At the HSE06 level, Sr2Mg4Bi3Sb (No. 38) shows a highest phonon frequency at q = 0 for the cell used in the calculation of 295.8 cm⁻¹ and a mixing energy relative to SrMg2Bi2 and SrMg2Sb2 in the I4/mmm structure of 1.102 meV atom⁻¹.

According to r²SCAN, Mg8SeSTe6 (No. 6) has a highest phonon frequency at q = 0 for the cell used in the calculation of 313.1 cm⁻¹ and a mixing energy relative to Mg4STe3 and Mg4SeTe3 in the Pmn21 structure of 0.764 meV atom⁻¹.

According to vdW-DF3-opt1, Cu8SeO3 (No. 216) has a highest phonon frequency at q = 0 for the cell used in the calculation of 727.8 cm⁻¹.

At the SG4 level, Li2MgCdSb2 (P-4m2) shows a highest phonon frequency at q = 0 for the cell used in the calculation of 326.5 cm⁻¹.